With r2SCAN, we obtain for CrRuP (No. 62) (P = 5 GPa) a largest spin moment on one atom of 3.186 μB and a median energy of the optical transitions of 2.041 eV.

With optB88-vdW, we obtain for Cs2CaMn2Te4 (No. 12) (remark: doubtful: it includes the strain energy of another functional's geometry) an energy of formation of -0.99 eV per atom.